{"compound": "O5SSn2", "space_group": "P-421c", "method": "r2SCAN meta-GGA", "ΔH_f [eV/atom]": -1.46}
{"compound": "Cl2ILi", "space_group": "P63/mmc", "method": "HSE06 hybrid DFT", "ΔH_f [eV/atom]": -1.01}
{"compound": "TiRu4Al3", "space_group": "Cmmm", "method": "DFT (PBEsol)", "remark": "doubtful: it relaxed to a cell whose proportions differ from the given one's by over 8%", "ΔH_f [eV/atom]": -0.68}
{"compound": "Ni3Ti2", "space_group": "Cmcm", "method": "BEEF-vdW", "remark": "doubtful: it includes the strain energy of another functional's geometry", "ΔH_f [eV/atom]": -0.41}
{"compound": "MnTe4Ti", "space_group": "P-3m1", "method": "r2SCAN+rVV10", "ΔH_f [eV/atom]": -0.61}
{"compound": "Co4MoTi3", "space_group": "R-3m", "method": "PET-OMat-S (machine-learned potential)", "ΔH_f [eV/atom]": -0.25}
{"compound": "Nb2CSe2", "space_group": "R-3m", "method": "rev-vdW-DF2", "ΔH_f [eV/atom]": -0.86}
{"compound": "Au7In2Ni2", "space_group": "C2/m", "method": "r2SCAN meta-GGA", "ΔH_f [eV/atom]": 0.07}
{"compound": "SbSeCl", "space_group": "P63mc", "method": "r2SCAN+D4", "ΔH_f [eV/atom]": -0.60}
{"compound": "CaNbB4", "space_group": "P6/mmm", "method": "r2SCAN meta-GGA", "ΔH_f [eV/atom]": -0.59}
{"compound": "SnHg2STe2", "space_group": "P-3m1", "method": "DFT (PBEsol)", "ΔH_f [eV/atom]": -0.13}
{"compound": "GaMgNiO4", "space_group": "Imma", "method": "BEEF-vdW", "remark": "doubtful: it includes the strain energy of another functional's geometry", "ΔH_f [eV/atom]": -1.77}
{"compound": "Al5Rh2Ta", "space_group": "I4/mmm", "method": "AM05", "remark": "doubtful: it includes the strain energy of another functional's geometry", "ΔH_f [eV/atom]": -0.65}
{"compound": "Cs2TeCl4Br2", "space_group": "I4/mmm", "method": "LAK", "ΔH_f [eV/atom]": -1.53}
{"compound": "AgZnGaSe3", "space_group": "Cm", "method": "DFT (PBEsol)", "ΔH_f [eV/atom]": -0.48}
{"compound": "Al2AsInN2", "space_group": "P3m1", "method": "AM05", "remark": "doubtful: it includes the strain energy of another functional's geometry", "ΔH_f [eV/atom]": -0.65}
{"compound": "C2N2TaTi3", "space_group": "R-3m", "method": "DFT (PBEsol)", "ΔH_f [eV/atom]": -1.39}
{"compound": "CoRu2W", "space_group": "Pmm2", "method": "SOGGA", "ΔH_f [eV/atom]": -0.03}
{"compound": "NaCu2SbS4", "space_group": "I-42m", "method": "r2SCAN meta-GGA", "ΔH_f [eV/atom]": -0.50}
{"compound": "CISb", "space_group": "Pmmn", "method": "r2SCAN+D3(BJ)", "ΔH_f [eV/atom]": 1.31}
{"compound": "Al3CrHg2O8", "space_group": "R-3m", "method": "MS-B86bl", "remark": "doubtful: it includes the strain energy of another functional's geometry", "ΔH_f [eV/atom]": -1.92}
{"compound": "Ag3AuS2", "space_group": "R32", "method": "DFT (PBEsol)", "ΔH_f [eV/atom]": -0.02}
{"compound": "CoPt4Zn", "space_group": "P4/mmm", "method": "DFT (PBEsol)", "ΔH_f [eV/atom]": -0.23}
{"compound": "CrRh2", "space_group": "I4/mmm", "method": "r2SCAN+rVV10", "remark": "doubtful: it includes the strain energy of another functional's geometry", "ΔH_f [eV/atom]": 0.02}
{"compound": "CuF8Sr2", "space_group": "C2/m", "method": "r2SCAN meta-GGA", "ΔH_f [eV/atom]": -2.89}
{"compound": "Mg2N4TaZr", "space_group": "Imma", "system": "ordered Imma structure with 46% unlike-atom pairs", "method": "r2SCAN meta-GGA", "ΔH_f [eV/atom]": -1.43}
{"compound": "MnOs4V5", "space_group": "P4/mmm", "method": "DFT (PBEsol)", "ΔH_f [eV/atom]": -0.25}
{"compound": "trirutile copper(II) tantalate", "method": "WC", "remark": "doubtful: it includes the strain energy of another functional's geometry", "ΔH_f [eV/atom]": -2.47}
{"compound": "O7PbTi2Zr", "space_group": "P21/m", "method": "HSE06 hybrid DFT", "remark": "doubtful: two programs disagree under PBEsol", "ΔH_f [eV/atom]": -2.96}
{"compound": "cadmium stannate", "space_group": "Pbam", "method": "PBEsol+D3", "remark": "doubtful: it includes the strain energy of another functional's geometry", "ΔH_f [eV/atom]": -1.46}
{"compound": "Fe4MnPdPt2", "space_group": "Pmmm", "method": "MACE-MPA-0 (machine-learned potential)", "ΔH_f [eV/atom]": -0.10}
{"compound": "Cu3Ga2Pt3", "space_group": "Pmmm", "method": "optB86b-vdW", "remark": "doubtful: it includes the strain energy of another functional's geometry", "ΔH_f [eV/atom]": -0.39}